Calculated properties

PBE0-D3(BJ)/SMD//B3LYP-D4 predicts that the cleavage of the Si–O bond by aqueous F⁻ in the SiF3-OSi(OH)F2 cluster model of SiO2 (3 further explicit waters, etchant at 1 mol/L, associative path) (remark: this method missed its lab check; the change with temperature is unreliable) has a log₁₀(k_TST/s⁻¹) per bond (80 °C, [etchant] = 1 M) of 5.5.